Zr₂GaMn₂YN₆ in #8 was studied in HSE06, where its calculated band-gap energy equals 2.69 eV. YCrNbO$_6$ in P2$_1$/c was studied in r2SCAN+U, where its calculated band-gap energy equals 0.99 eV. orthorhombic LaTiO$_3$ in Pnma was studied in r2SCAN+U, where its calculated band-gap energy equals 1.05 eV. As measured, LaTiO3 (Pnma) has a band gap of 0.2 eV (orthorhombic perovskite, Pbnm). Th$_3$IrO$_4$H$_5$ in P4/mbm was studied in r2SCAN+rVV10, where its calculated band-gap energy equals 0.47 eV. Within r2SCAN, GaSiBO$_5$ in P1 is found to have a calculated band-gap energy of 4.03 eV. Within r2SCAN+rVV10, BiAs in C2/m is found to have a calculated band-gap energy of 0.00 eV. SrFe$_4$O$_7$ in P$\bar{3}$1c was studied in r2SCANh, where its calculated band-gap energy equals 2.73 eV. Within PBEsol, Ba2Ni2CuN2 in C2/c is found to have a calculated band-gap energy of 0.00 eV.